Q: What does DFT (r2SCAN) give for substitutional Ge on the P site (GeP) in zincblende boron monophosphide [No. 216] (in the q = -1 charge state)?
A: The Ge off-centering distance d<sub>off</sub> is 0.00 Å.

Q: What does DFT (r2SCAN) give for substitutional Ge on the Be site (GeBe) in wurtzite beryllium monoxide [No. 186] (charge state q = 0)?
A: The Ge off-centering distance d<sub>off</sub> is 0.10 Å.

Task: estimate the DFT (r2SCAN) result for Ge on As's site in zinc-blende AlAs [F-43m] (charge -1).
Answer: Ge off-centering distance d<sub>off</sub> 0.00 Å

Task: estimate the DFT (r2SCAN) result for Ge on Al's site in α-Al2O3 [R-3c] (charge -1).
Answer: Ge off-centering distance d<sub>off</sub> 0.27 Å

Task: estimate the DFT (r2SCAN) result for substitutional Ge on the B site (GeB) in boron nitride [No. 216] (in the q = +1 charge state).
Answer: Ge off-centering distance d<sub>off</sub> 0.00 Å

Task: estimate the DFT (r2SCAN) result for substitutional Ge on the Mg site (GeMg) in rocksalt magnesium monoxide (charge state q = 0).
Answer: Ge off-centering distance d<sub>off</sub> 0.00 Å

Task: estimate the DFT (r2SCAN) result for Ge on Sb's site in zinc-blende GaSb [F-43m] (charge -1).
Answer: Ge off-centering distance d<sub>off</sub> 0.00 Å